Simulation summary

- C6H9NO3 (Pca21, orthorhombic): r²SCAN+rVV10 number of 2p electrons per nitrogen atom in filled states 3.8, occupied N 2p band center relative to the valence band maximum -4.76 eV
- NiMnSc2O6 (P21/c): r²SCAN+U avg. spin mag. moment per Ni (own + induced) 2 μB, avg. spin mag. moment per Mn (own + induced) 3 μB
- Ag3Zn2 (C2/m, monoclinic): r2SCAN formation enthalpy -0.03 eV per atom
- CaMgAg (Pnma): r2SCAN density of states at the Fermi level 0.50 per eV per atom
- AuGaSe2 (Cc, monoclinic): r²SCAN+rVV10 shifted to the HSE06 gap calculated absorption onset relative to the band gap 0.63 eV, direct absorption onset at α = 10 μm⁻¹ 2.88 eV, α_dir(589 nm) 0.00 per μm, photovoltaic efficiency limit of a 0.5 μm film from direct optical transitions 11.4 %
- CsIrO6W (Imma, orthorhombic): r2SCAN formation enthalpy -1.75 eV per atom
- Pt3Sn (P63/mmc): r2SCAN density of states at the Fermi level 0.47 per eV per atom
- Co17Hf2 (R-3m, rhombohedral): r2SCAN spontaneous magnetization 1.42 T, spin polarization of the density of states at the Fermi level -50 %
- SrZnOS (strontium zinc oxysulfide) (Pbca, orthorhombic): r²SCAN shifted to the HSE06 gap static index of refraction (electronic only) 2.03, electronic part of the relative permittivity (εel) 4.13, index of refraction n for 589 nm light 2.10, long-wavelength Δn 0.124, birefringence (λ = 589 nm) 0.146, Abbe no. 22
- B4Ba2Ir5 (Fmmm, orthorhombic): r2SCAN number of 5p electrons per barium atom in filled states 5.9, occupied Ba 5p band center relative to the Fermi level -12.84 eV, number of 5d electrons per iridium atom in filled states 7.9, occupied Ir 5d band center relative to the Fermi level -3.10 eV, number of 2p electrons per boron atom in filled states 2.6, occupied B 2p band center relative to the Fermi level -4.05 eV
- AlMg (P4/mmm, tetragonal): r2SCAN lightness in the CIE L*a*b* color space 94, a* value -1, CIELAB b* -1, chroma C* 1
- C17H9Cl2NO3Pb (P-1, triclinic): r²SCAN+rVV10 second-order elastic constant C24 5.0 GPa, second-order elastic constant C25 -4.9 GPa, second-order elastic constant C26 -2.8 GPa, second-order elastic constant C34 6.1 GPa, second-order elastic constant C35 -7.5 GPa, second-order elastic constant C36 -5.0 GPa